DFT results

Crystal	Symmetry	Case	Functional	Remark	Result
NiSiGe	P4/nmm	superlattice period 1 + 1	rSCAN	-	density of states within about 0.4 eV of the Fermi energy 0.301 states/eV per atom
FeNi₄	I4/m	-	SevenNet-l3i5 (machine-learned potential)	-	c44 116.8 GPa; maximum phonon frequency at Γ (simulation cell) 241.9 cm-1; Hill-averaged Poisson ratio 0.309; longitudinal wave speed c_L in a polycrystal 5.573 km/s; polycrystalline transverse sound velocity 2.931 km/s; θ_D^el 439.7 K
Ta₂RhAuCo₂Cd₂	P4̄m2	superlattice period 1 + 1	WC	-	E_f -0.01 eV/atom
CsMnBr3	P63/mmc	-	HSE06 hybrid DFT	not the ground state	E_f -1.66 eV/atom